| Formula | Symmetry | Method | Remark | Net magnetic moment [μB per atom] |
|---|---|---|---|---|
| half-Heusler HfNiSn | F-43m | DFT-r2SCAN | - | 0.00 |
| CrGaO$_{3}$ | C2/m | HSEsol | - | 0.00 |
| Y2TeSe2 | Immm | rev-vdW-DF2 | - | 0.00 |
| Nd2Mg | Cmcm | DFT-r2SCAN | 4f moments left out; the magnetic order is undecided | 0.05 |
| rock-salt InN | - | DFT-r2SCAN | - | 0.00 |
| α-SnO | P4/nmm | r²SCAN+rVV10 | - | 0.00 |
| HfTa3C2 | P3m1 | DFT-r2SCAN | the magnetic order is undecided | 0.05 |
| CaCdSe$_{4}$Zn$_{2}$ | I-42m | r²SCAN+rVV10 | - | 0.00 |
| AlCFe$_{3}$ | R-3m | DFT-r2SCAN | - | 0.00 |
| Ca$_{3}$CrN$_{3}$ | Cmcm | DFT-r2SCAN | - | 0.00 |
| B$_{2}$Cs$_{2}$LaLiO$_{6}$ | Pbcm | DFT-r2SCAN | - | 0.00 |
| Cu$_{2}$SSiTe$_{3}$Zn | P1 | DFT-r2SCAN | - | 0.00 |
| In$_{3}$MgSr | I-4m2 | DFT-r2SCAN | - | 0.00 |
| NaAgGa2O4 | P21 | DFT-r2SCAN | - | 0.00 |
| In3Te2Se2 | R-3m | rev-vdW-DF2 | - | 0.00 |
| CaAlTaO5 | C2/c | r²SCAN+rVV10 | - | 0.00 |
| alpha-GeSe | Pnma | r²SCAN+rVV10 | - | 0.00 |
| CuHf$_{2}$Pt | Fm-3m | DFT-r2SCAN | - | 0.00 |
| Al$_{3}$CZr$_{5}$ | P6$_{3}$/mcm | DFT-r2SCAN | - | 0.00 |
| Sc6SbSe4 | Cmcm | r²SCAN+rVV10 | - | 0.04 |
| GeNa$_{3}$O$_{12}$Si$_{3}$Ta | Cc | DFT-r2SCAN | - | 0.00 |
| MgNi$_{4}$O$_{8}$ | R-3m | r²SCAN+U | - | 0.00 |
| Cu3Au-type Au$_{3}$Li | - | DFT-r2SCAN | - | 0.00 |
| Ac$_{3}$Se$_{2}$Sn | P-3m1 | r²SCAN+rVV10 | - | 0.00 |